rhombohedral Na2LaInCl6 (space group #146); r²SCAN+rVV10; La 5d orbital occupancy per atom: 1.5; La 4f orbital occupancy per atom: 0.2; La 4f-band center vs. VBM (occupied states): -2.16 eV; In 5s orbital occupancy per atom: 1.9; In 5s-band center vs. VBM (occupied states): -1.70 eV; In 5p orbital occupancy per atom: 0.7
tetragonal Hf3Ru2Ir (space group #123); r2SCAN (remark: metallic, and in good metals electrons carry most of the heat); electronic part of the thermal conductivity at 300 K derived from the electrical resistivity via the W–F law: 25 W m-1 K-1; ratio of bulk modulus to shear modulus: 2.47; speed of longitudinal sound waves: 4.65 km/s; shear wave velocity: 2.38 km/s; average elastic wave velocity v_m: 2.67 km/s; Debye temperature: 309 K; minimum phonon thermal conductivity: 0.79 W m-1 K-1
tetragonal Sc2Ni2Zn (space group #127); r2SCAN; real part of the dielectric function at 633 nm: -8.9; imaginary part of the dielectric function at 633 nm: 18
monoclinic La4NiSe3 (space group #13); r²SCAN+rVV10; La 5d orbital occupancy per atom: 2.1; occupied La 5d band centre relative to E_F: -2.52 eV; La 4f orbital occupancy per atom: 0.2; occupied La 4f band centre relative to E_F: -2.25 eV; Ni 3d orbital occupancy per atom: 8.8; occupied Ni 3d band centre relative to E_F: -1.98 eV
monoclinic BaBiO2(NO3) (space group #8); r2SCAN; N 2p orbital occupancy per atom: 1.8; N 2p-band center vs. VBM (occupied states): -8.99 eV; O 2p orbital occupancy per atom: 4.8; O 2p-band center vs. VBM (occupied states): -3.25 eV
cubic Y12Co6Sb (space group #204); r2SCAN; E_f: -0.2 eV atom⁻¹
monoclinic Y4RhTe2S (space group #10); r²SCAN+rVV10; computed band gap with SOC: 0.00 eV
monoclinic RuSi (ruthenium monosilicide) (space group #14); r2SCAN; stiffness coefficient c46: -7.2 GPa
Rb2Y2SeS3 (space group P3m1); r²SCAN+rVV10 shifted to the HSE06 gap; refractive index n (λ → ∞): 2.17; ε_∞: 4.70; RI at 589 nm: 2.27; optical birefringence (λ → ∞): 0.078; birefringence at a wavelength of 589 nm: 0.101; Abbe number: 15
tetragonal Ta2WRh (space group #123); r2SCAN; shear modulus: 84.5 GPa; elastic modulus (E): 228 GPa; negative ratio of transverse to axial strain: 0.35; theoretical density: 16.5 g cm⁻³; hydrostatic bulk modulus: 255 GPa; universal anisotropy index A^U: 0.12
orthorhombic Sr(OH)At (space group #62); r2SCAN; unsigned quadrupole coupling constant (QCC) of O: 8.10 MHz; max. NQR freq. (O): 2.43 MHz; EFG V_zz (H): 4.47 ×10²¹ V/m²; η_Q(H): 0.01; unsigned quadrupole coupling constant (QCC) of H: 0.309 MHz; max. NQR freq. (H): 0.232 MHz
rhombohedral Mg3V2O8 (magnesium orthovanadate) (space group #166); r²SCAN + SOC; SOC-induced valence-band spin splitting: 0.00 meV; valence-band spin-splitting constant: 0.00 eV Å; SOC-induced conduction-band spin splitting: 0.00 meV; SOC-induced spin-splitting parameter α (conduction band): 0.00 eV Å